zinc-blende GaAs, H interstitial, charge -1 / HSE (remark: from a small supercell, whose images affect the defect strongly) / hydrogen–arsenic separation for the 4th to 6th closest neighbouring arsenic atoms: 2.90 Å / H–As stretching force constant for the 4th to 6th nearest As atoms: 1.3 eV/Å²